Calculations on a vacant Si site near the interface of an amorphous SiO2 overlayer on amorphous InGaZnO4 (a-SiO2 side of interface 1, d = 1.8 Å) with r²SCAN (remark: one site in one model; one charge is only metastable; the defect moves or rebonds away from this site; includes a wider rearrangement of the stack; an unsure charge correction; the same calculation in HSE06 missed its lab check) yield a trap energy ET − EV for the -2/-3 transition, with respect to the a-InGaZnO4 valence band of 2.46 eV.